DFT results

1. amorphous In-Ga-Zn-O (In:Ga:Zn = 1:3:2), O atom (bonded to 1 In and 2 Ga; 2.93 Å from the defect) at interstitial H (charge +1; as a hydroxyl; nearest metals Ga at 2.4 Å, Zn at 2.5 Å, Ga at 2.9 Å, In at 3.0 Å and In at 3.0 Å): LAK on r2SCAN geometries (remark: such values missed their lab check; a learned potential made the glass) quadrupole coupling C_Q of ¹⁷O 5.31 MHz
2. amorphous Ga-Zn oxide (Ga:Zn = 1:2), O atom (bonded to 1 Ga and 2 Zn; 2.87 Å from the defect) at interstitial H (charge +1; as a hydroxyl; nearest metals Ga at 2.4 Å, Zn at 2.5 Å, Zn at 2.6 Å, Ga at 2.8 Å and Zn at 3.1 Å): LAK on r2SCAN geometries (remark: such values missed their lab check; a learned potential made the glass; the sign means little, as η is near 1) quadrupole coupling C_Q of ¹⁷O -2.75 MHz